First-principles data

Al$_{8}$Co$_{3}$ (space group No. 12), (100)-oriented surface, slab thickness = 8.0 Å by r²SCAN (remark: doubtful: it includes the strain energy of another functional's geometry) → surface energy σ 1.17 J/m^2